* CoTi2Ge2(100) surface (space group P4/mbm), 12.1 Å film: LDA near-Fermi-level density of states (DOS, window half-width ≈ 0.2 eV) 0.635 states/eV per atom